First-principles data

clean Pt(111), Si atom (bonded to 2 N and 2 C) of intact adsorbed SiMe2(NMe2)2, θ = 0.94 nm⁻² by r2SCAN+rVV10 => Si-N bond distance 1.81 Å, length of the shortest silicon–carbon bond 1.85 Å, distance from Si to its farthest bonded C neighbor 1.87 Å, height h above the top non-H atom of the adsorbate-free slab 3.2 Å
bare Mo(110), band of the Ga-C stretch of CH3 bonded to Ga and Mo (one mode per cell) at the reacting site after the step GaMe3 → GaMe2* + Me*, 1.1 nm² cell by rev-vdW-DF2 (remark: such values missed their lab check in r2SCAN+rVV10; the product may have lower forms) => harmonic vibrational frequency 421 cm^-1